Computed values

crystal  space group  case  method  remark  result
zincblende BN  -  missing boron atom paired with oxygen replacing nitrogen, minimum-energy configuration at every charge state  r2SCAN meta-GGA  not checked against measurements  relaxation volume (charge -1, Fermi level at the valence band top) 1.0 Å³; relaxation volume (charge -1, Fermi level at the conduction band bottom) 0.5 Å³; slope of the formation energy with tensile biaxial strain in the (001) plane (charge -1, Fermi level at the valence band top, minimum over orientations) -74 meV/%; slope of the formation energy with tensile biaxial strain in the (001) plane (charge -1, Fermi level at the valence band top, maximum over orientations) -23 meV/%; slope of the formation energy with tensile strain under uniaxial stress along [110] (charge -1, Fermi level at the valence band top, minimum over orientations) -55 meV/%; slope of the formation energy with tensile strain under uniaxial stress along [110] (charge -1, Fermi level at the valence band top, maximum over orientations) 13 meV/%
beta-SiC  -  interstitial silver atom, lowest-energy state along the hop path  r2SCAN meta-GGA  a rival form or path lies close; not checked against measurements  relaxation volume (charge +1, Fermi level at the valence band top) 20.1 Å³; relaxation volume (charge +1, Fermi level at the conduction band bottom) 19.6 Å³
cubic Nb₃Al  Pm3̄n  interstitial aluminum  r2SCAN meta-GGA  the lattice has imaginary phonons in one or more functionals; a host atom left its site as it relaxed; may depend on the cell's size  relaxation volume (216-site supercell) 20.8 Å³; distance from the defect atom to the nearest Nb atom 2.48 Å; Bader charge of the Al defect atom -0.23 e
cubic C  Fd3̄m  interstitial hydrogen atom paired with arsenic on a lattice site, minimum-energy configuration at every charge state  r2SCAN meta-GGA  the pair may not be bound  relaxation volume (charge +1, Fermi level at the valence band top) 16.2 Å³; relaxation volume (charge +1, Fermi level at the conduction band bottom) 17.0 Å³; slope of the formation energy with tensile biaxial strain in the (001) plane (charge +1, Fermi level at the valence band top, minimum over orientations) -847 meV/%; slope of the formation energy with tensile biaxial strain in the (001) plane (charge +1, Fermi level at the valence band top, maximum over orientations) -743 meV/%; slope of the formation energy with tensile strain under uniaxial stress along [110] (charge +1, Fermi level at the valence band top, minimum over orientations) -531 meV/%; slope of the formation energy with tensile strain under uniaxial stress along [110] (charge +1, Fermi level at the valence band top, maximum over orientations) -304 meV/%
monoclinic InGaZnO₄  P2/m  interstitial hydrogen atom paired with a missing indium atom, cation-ordered supercell, global-minimum configuration found per charge state  DD-r²SCAN  not checked against measurements  relaxation volume (charge -1, Fermi level at the valence band top) 1.2 Å³; relaxation volume (charge -1, Fermi level at the conduction band bottom) -2.5 Å³
zincblende Si₀.₅Ge₀.₅  -  nitrogen replacing silicon, ordered alloy, lowest-energy configuration for each charge state  DD-r²SCAN  the same atoms are lower as another defect; not checked against measurements  relaxation volume (charge -1, Fermi level at the valence band top) -17.1 Å³; relaxation volume (charge -1, Fermi level at the conduction band bottom) -14.4 Å³; slope of the formation energy with tensile biaxial strain in the (001) plane (charge -1, Fermi level at the valence band top) 120 meV/%; slope of the formation energy with tensile strain under uniaxial stress along [110] (charge -1, Fermi level at the valence band top, minimum over orientations) -11 meV/%; slope of the formation energy with tensile strain under uniaxial stress along [110] (charge -1, Fermi level at the valence band top, maximum over orientations) 127 meV/%
monoclinic HfO2  P21/c  interstitial B, in the lowest form on its migration path  HSE06 hybrid DFT  a rival form or path lies close; not checked against measurements  relaxation volume (charge +3, Fermi level at the valence band top) 7.1 Å³; relaxation volume (charge +3, Fermi level at the conduction band bottom) 7.3 Å³
zincite (ZnO)  -  manganese replacing zinc, minimum-energy configuration at every charge state  HSE06 hybrid DFT  not checked against measurements  relaxation volume (charge +1, Fermi level at the valence band top) 2.1 Å³; relaxation volume (charge +1, Fermi level at the conduction band bottom) 4.7 Å³; slope of the formation energy with tensile biaxial strain in the (001) plane (charge +1, Fermi level at the valence band top) -59 meV/%; slope of the formation energy with tensile strain under uniaxial stress along [100] (charge +1, Fermi level at the valence band top, minimum over orientations) -39 meV/%; slope of the formation energy with tensile strain under uniaxial stress along [100] (charge +1, Fermi level at the valence band top, maximum over orientations) -6 meV/%
HfZrO4  Pc  Al on Hf's site next to F on O's site, an ordered alloy, in its lowest form at each charge  DD-r²SCAN  not checked against measurements  relaxation volume (charge -2, Fermi level at the valence band top) 3.4 Å³; relaxation volume (charge -2, Fermi level at the conduction band bottom) -0.9 Å³; slope of the formation energy with tensile biaxial strain in the (001) plane (charge -2, Fermi level at the valence band top) 11 meV/%; slope of the formation energy with tensile strain under uniaxial stress along [100] (charge -2, Fermi level at the valence band top) 26 meV/%
Ru  P63/mmc  Ru migration by the vacancy mechanism, self-diffusion  r2SCAN meta-GGA  -  relaxation volume (in the lowest state) -4.2 Å³; relaxation volume (at the transition state) -1.4 Å³
beta-Si₃N₄  -  vanadium replacing silicon, minimum-energy configuration at every charge state  HSE06 hybrid DFT  not checked against measurements  relaxation volume (charge -1, Fermi level at the valence band top) 8.5 Å³; relaxation volume (charge -1, Fermi level at the conduction band bottom) 6.3 Å³
cubic ZrN  -  fluorine replacing nitrogen  r2SCAN meta-GGA  not checked against measurements  relaxation volume 4.0 Å³; slope of the formation energy with tensile biaxial strain in the (001) plane -103 meV/%; slope of the formation energy with tensile strain under uniaxial stress along [100] -42 meV/%